First-principles data

Task: estimate the DFT (PBEsol) result for barium hexafluorotitanate [No. 166] ([11$\bar{2}$0] axis strained by +2.4%, remaining dimensions unchanged).
Answer: static k value 15

Task: estimate the r²SCAN-L result for ordered W$_{0.5}$Mo$_{0.5}$Pt$_2$ [No. 123].
Answer: N(E) within ~0.4 eV of E$_F$ 0.727 states/eV per atom

Task: estimate the DFT (PBEsol) result for PbSnSe$_2$ [No. 123] (+1.6% (001) biaxial strain).
Answer: calculated energy gap 0.0 eV

Task: estimate the r2SCAN meta-GGA result for PdCuGa4 [P4/mmm].
Answer: (ρλ)_c 10.51 10⁻¹⁶ Ω m²

Q: What does TM give for AuIn [No. 194]?
A: The formation energy is -0.1 eV per atom.
Measurements on AuIn (phase not stated) find a formation enthalpy of -10.8 kcal/mol (298.15 K).

Task: estimate the PET-OMat-S (machine-learned potential) result for InGa$_2$P$_2$As [No. 119].
Answer: bulk modulus K 64 GPa

Task: estimate the DFT (PBEsol) result for AuSn$_2$In [No. 123].
Answer: calculated energy gap 0.0 eV

Task: estimate the HSE06+D3(BJ) result for ordered Hf$_{0.5}$Ti$_{0.5}$Te$_2$ [No. 10] (at 6 gigapascals).
Answer: N(E) within ~0.2 eV of E$_F$ 0.238 states/eV per atom